Simulation summary

Co3Si [P63/mmc], +3% uniaxial strain along [1-100] | MACE-MPA-0 (machine-learned potential) | E_strained − E_unstrained 5.659 meV atom⁻¹ | σ_uniaxial (tensile > 0) 5.699 GPa
sodium silver gold bromide Na8AgAuBr6 [Immm, #71] | HSE06 | calculated lowest direct bandgap 1.913 eV
Mn2FeAl3 [P4/mmm], -2% biaxial strain in the (001) plane | SOGGA | calculated energy band gap 0.0 eV
CsNa2AsO4 [I-42m, #121] | HSE06 | me* 0.42 m_e
MgSn4S2Te3 [I4/mmm, #139] | r2SCAN+SOC (remark: doubtful: the gap is so narrow that the bands may be crossed or inverted) | calculated lowest direct bandgap 0.295 eV
intermetallic HfCo7 [P-6m2, #187] | BLYP (remark: doubtful: it includes the strain energy of another functional's geometry) | ΔEf 0.0 eV per atom
Rb3SiTe3 [C2/m, #12] | SevenNet-0 (machine-learned potential) | minimum optical phonon frequency ω_min at the Γ point (imaginary modes negative) 29.23 cm^-1
CdSnSTe [I-4m2, #119] | optB86b-vdW | electronic density of states near the Fermi level (within about 0.2 eV) 0.210 states/eV per atom
scheelite-type YVO4 [I41/a], at 3 GPa | r2SCAN0 | calculated lowest direct bandgap 5.560 eV [measured: YVO4 (I41/amd) at ambient pressure: band gap = 3.8 eV]
B4Al2PSb5 [P3m1] | PET-OMAD-S (machine-learned potential) | V/N 20 Å³ per atom
Ti6SiC2 [P-6] | r2SCAN+rVV10 | electronic density of states near the Fermi level (within about 0.2 eV) 0.442 states/eV per atom
intermetallic TaPd2Al [P63/mmc, #194] | PBEsol+DMFT | long-time d-shell moment in the paramagnet (maximum over sites) 0.021 Bohr magnetons | largest instantaneous d-electron local moment 0.810 Bohr magnetons | quasiparticle mass enhancement factor m*/mb 1.017
strontium iron copper phosphide Sr2FeCuP2 [P-6m2, #187] | PET-OMat-S (machine-learned potential) (remark: not the ground state) | minimum optical phonon frequency ω_min at the Γ point (imaginary modes negative) 90.83 cm^-1
Cr2C [I4/mcm], on the lattice of Cr2B | vdW-DF3-opt2 | electronic density of states near the Fermi level (within about 0.2 eV) 0.892 states/eV per atom
zinc copper molybdenum oxide ZnCuMo2O8 [P-1, #2], under 4 GPa | HSE06 | largest on-site spin moment 0.744 Bohr magnetons
cobalt aluminum germanide CoAlGe [Pnma, #62] | r²SCAN | V/N 14 Å³ per atom
In4Al2N3As3 [P3m1, #156] | revTPSS (remark: doubtful: it includes the strain energy of another functional's geometry) | ΔEf 0.0 eV per atom
Li2RaGeSe4 [I-42m, #121] | MS0 | V/N 27 Å³ per atom
MnB2 (manganese diboride) [P6/mmm, #191] | HSE06 | electronic density of states near the Fermi level (within about 0.4 eV) 0.060 states/eV per atom | largest on-site spin moment 3.319 Bohr magnetons [measured: ordered moment = 2.6 μB (for Mn, 77 K)]
vanadium nickel ruthenium silicide V2NiRu7Si6 [Fmm2, #42], (001) in-plane biaxial strain of -0.75% | r²SCAN | maximum distance from V to its first-shell neighbors 3.031 Å | strain along the (001) plane normal 0.705 %
intermetallic PdIn4 [I41/a, #88] | PET-OMat-S (machine-learned potential) | stiffness matrix element C44 12.57 GPa | Hill-averaged Poisson ratio 0.388 | isotropic aggregate VP 2.797 km s⁻¹ | aggregate shear-wave velocity VS 1.199 km s⁻¹ | Debye temperature (elastic) 138.2 K
sodium lithium silver fluoride NaLiAgF6 [P-31c, #163] | LDA (remark: doubtful: the average over energy may be far from the value at the Fermi level itself, and can even change the other way) | electronic density of states near the Fermi level (within about 0.4 eV) 0.612 states/eV per atom
palladium lead iodide PdPbI6 [R-3m, #166], (0001) in-plane biaxial strain of +1.5% | PBEsol (remark: doubtful: the average over energy may be far from the value at the Fermi level itself, and can even change the other way) | electronic density of states near the Fermi level (within about 0.2 eV) 0.455 states/eV per atom
yttrium scandium indium nitride YSc4InN6 [P2/m, #10] | r²SCAN | ΔEf -1.8 eV per atom